DFT results

At the r²SCAN level, the Si-Cl pair (Si on Mo's site and Cl on Mo's site) in Mo (Im-3m) (108-site supercell, 4.79 Å apart, on lattice sites 4.46 Å apart, sharing no host neighbours) shows a change in total relaxation volume on association of the two defects of -0.1 Å3, a maximum host-atom displacement of 0.09 Å, a net Bader charge of silicon of -0.54 e, a shortest silicon-molybdenum distance of 2.73 Å, an offset Δr(Si) from the lattice site of 0.00 Å and a net Bader charge of chlorine of -0.79 e.